Simulation summary

At the AM05 level, Ta5W2CN6 in P3m1 shows a D(E) averaged from about 0.4 eV below to about 0.4 eV above EF of 0.305 states/eV per atom.
At the optB86b-vdW level, an indium substitutional on silicon (InSi) in RhCaSi in P4/nmm (1/8 substitution) shows a D(E) averaged from about 0.4 eV below to about 0.4 eV above EF of 0.530 states/eV per atom.
According to DFT-LDA, RhCo6Pt in P4/mmm has a D(E) averaged from about 0.4 eV below to about 0.4 eV above EF of 1.454 states/eV per atom, an electron spin polarization in an energy window around EF of -27.65 % and a maximum site-projected spin moment of 1.622 μ_B.
According to r²SCAN, a neutral Rh vacancy (next to 2 Pt, 6 Rh and 4 V) in VRh2Pt in Ama2 (32-atom cell) has a D(E) averaged from about 0.4 eV below to about 0.4 eV above EF of 0.793 states/eV per atom.
According to HSE, a neutral lanthanum vacancy (VLa) in In₁₀NiLa₂ in I4/mmm (calculated in a cell of 26 atoms) (remark: doubtful) has a D(E) averaged from about 0.4 eV below to about 0.4 eV above EF of 0.250 states/eV per atom.
According to WC, Co3Ni2Cu5 in P3m1 has a D(E) averaged from about 0.4 eV below to about 0.4 eV above EF of 0.755 states/eV per atom, an electron spin polarization in an energy window around EF of -49.45 % and a maximum site-projected spin moment of 1.708 μ_B.
At the HSE level, a neutral Hf vacancy (14-fold site) in Hf6IrSb2 in P31m (27-atom cell) shows a D(E) averaged from about 0.4 eV below to about 0.4 eV above EF of 0.498 states/eV per atom.
At the r²SCAN level, Ga substituting for In in MgPd3In3 in R-3m (1 in 12) shows a D(E) averaged from about 0.4 eV below to about 0.4 eV above EF of 0.380 states/eV per atom.